With r2SCAN+rVV10, we obtain for Cs2CePmS4 (space group P2/m) a net moment μ$_{net}$ not counting the promethium 4f electrons of 1 μB per formula unit and a net magnetisation with the 4f moments on Pm omitted of 0.047 T.